DFT results

[rev-vdW-DF2//r2SCAN+rVV10] initially bare α-quartz SiO2(0001), closed by siloxane bridges, after adsorbing 1.4 HF per nm², 1.44 nm² cell (remark: a rebuilt layer, which a real surface needn't reach): change in vacuum level on surface modification, aligned to the potential in the slab interior = -0.04 eV
[B2GP-PLYP-D3(BJ)//ωB97X-D3(BJ)] gas-phase negative ion formation via e⁻ + MoO2ClI → MoO2I + Cl⁻ (remark: not checked against measurements): 0 K thermochemical threshold energy = 0.88 eV
[DFT (PBEsol)] Y-doped wurtzite Al0.83Sc0.17N with Y on 8.33% of cation sites, σ = 0, Al36Sc8Y4N48 SQS (one configuration), homogeneous P reversal, wurtzite → h-BN-like → inverted wurtzite (remark: the same calculation in r2SCAN+rVV10 missed its lab check; real films switch at far lower fields): intrinsic Ec from the steepest slope of the path (forward) = 15.9 MV/cm, homogeneous-switching coercive field from the path's steepest slope, backward = 15.8 MV/cm
[DFT (r2SCAN)] an O vacancy near the interface of HfO2 on Si(001), 0.3 Å into the amorphous HfO2 from interface 1, the upper (001) face of Si against HfO2 (remark: one site in one model; one charge is only metastable; the defect moves or rebonds away from this site; a nearby site is lower; a lower structure may be missing; the same calculation in HSE06 missed its lab check): ε(+2/0) − E_VBM, Si = -0.31 eV
[r2SCAN on r2SCAN+rVV10 geometries] hydrogenated amorphous carbon (a-C:H) with 36% H (modelled as C96H54), one CH4 molecule, at one cell's lowest site, centred 2.79 Å from the nearest atom of the undisturbed glass, closest contact H to H 2.20 Å (remark: not checked against measurements; the glass is a bond-switching model): gas insertion energy E_ins (w.r.t. the free gas, negative for binding) = -0.09 eV
[PBEsol with a finer k-mesh on r2SCAN+rVV10 geometries] wurtzite Zn0.67Mg0.33O(0001) film sandwiched between Ta-terminated TaN(111) electrodes under short-circuit conditions, film thickness 8 cation layers, ordered zigzag chains of the minor cation, B1-TaN constrained to the film's in-plane lattice, one domain (remark: the same calculation in HSE06 missed its lab check; an interface reacted; carriers spilled into the film in r2SCAN+rVV10, so barriers and fields reflect a pinned band edge, not the interface): Φn (P pointing away from the interface) = -0.22 eV, electron barrier Φe at the interface with positive bound polarization charge = -0.63 eV, hole Schottky barrier height with polarization pointing away from the interface = 1.84 eV, hole injection barrier at the electrode to which the polarization points = 2.26 eV
[scalar-relativistic r2SCAN] isolated system of one neutral ruthenium atom and one neutral palladium atom, for the lowest-energy unrestricted determinant found: ⟨S^2⟩ at 1.4 Å separation = 2.01, ⟨S^2⟩ at 1.5 Å separation = 2.02, ⟨S^2⟩ at 1.6 Å separation = 2.01, ⟨S^2⟩ at 1.8 Å separation = 6.03, ⟨S^2⟩ at 2 Å separation = 6.06, ⟨S^2⟩ at 2.2 Å separation = 6.10
[r2SCAN+rVV10 on rev-vdW-DF2 geometries] clean TiO2 anatase (101), ordered monolayer of the amine C12H27N (R-NH2 → RNH2*, R = dodecyl), coverage 2.58 molecules nm⁻², 1 per surface cell (remark: not checked against measurements): grafting energy per molecule from the vapour onto the ungrafted surface (favourable when negative) = -2.29 eV
[r2SCAN ΔSCF] amorphous InGaZnO4 of low density (5.24 g/cm³), Zn atom (neighbours O at 1.97, 1.98, 2.09 and 2.12 Å; nearest metal Zn at 3.03 Å), defect-free, quenched sample 6 (remark: not checked against measurements; a learned potential made the glass): ΔBE(Zn 2p) relative to the Zn mean in the defect-free film = 0.22 eV
[transition-state theory on optB88-vdW//r2SCAN+rVV10] bare Ru(0001) slab, reaction MoCl5 → MoCl4* + Cl* at a full inhibitor layer of acetylacetone (enol) (bound by Hacac → C5H7O2* + ½ H2; 2.5 per nm²), less one molecule per cell,, cell footprint 1.57 nm², gas pressure set to 10 Pa (remark: not checked against measurements; its electronic state is in doubt; with estimated vibrations): log10 of the rate constant of the reverse reaction in s⁻¹ at 400 °C = 8.7, log10 of the reactive uptake coefficient at 400 °C = 0.0
[r2SCAN ΔSCF] amorphous indium zinc oxide with an atomic In:Zn ratio of 1:2, O atom (neighbours Zn at 2.00 Å (which has 4 O), In at 2.09 Å (5 O), In at 2.21 Å (6 O), Zn at 2.33 Å (5 O)), quenched, defect-free, sample ID 1 (remark: not checked against measurements; a learned potential made the glass): ΔBE(O 1s) relative to the O mean in the defect-free film = -0.31 eV
[CCSD(T)//ωB97X-D3(BJ)] bimolecular gas-phase exchange ScBr3 + AlH3 → ScHBr2 + AlH2Br (remark: not checked against measurements): ΔH of reaction at 298 K = 64.8 kJ/mol
[ωB97X-D3(BJ)] gas-phase insertion pathway from GeH4 + SiH2 to GeH3SiH3: bond length r(Ge–H) (reactant 1, reacting bond) = 1.53 angstrom, Ge–H Mayer bond order in the first reactant (reacting bond) = 0.96, Hirshfeld charge of Ge in the first reactant = 0.24 e
[rev-vdW-DF2//r2SCAN+rVV10] bare C54-TiSi2(001), MoCl5 adsorbed on a full inhibitor layer of (dimethylamino)trimethylsilane (bound by SiMe3(NMe2) → SiC3H9* + C2H6N*; 1.3 per nm²), 1.57 nm² cell (remark: not checked against measurements; includes a rearrangement of the surface; the slab has a lower form): E_ads of the molecule (negative = bound) = -6.43 eV
[ωB97X-D3(BJ)] gaseous InBr3(NHMe2)⁺, doublet, in loosely held pieces, cation of: tribromo(dimethylamine)indium: zero-point vibrational energy (ZPVE) = 2.560 eV
[r2SCAN+rVV10] H-adsorbed Cu(110) (θ = 11.2 H/nm², initially adsorbate-free surface), A = 0.72 nm² per surface cell: initial mean Bader charge of surface Cu later bonded to 2 added H = 0.00 e, final-state mean Bader charge of surface copper bonded to 2 added H = 0.25 e, mean Cu–Cu back-bond length before modification, for back bonds that stay intact, surface Cu bonded to 2 of the added H = 2.474 angstrom, final mean length of surviving Cu–Cu back bonds at surface Cu coordinated by 2 added H = 2.519 angstrom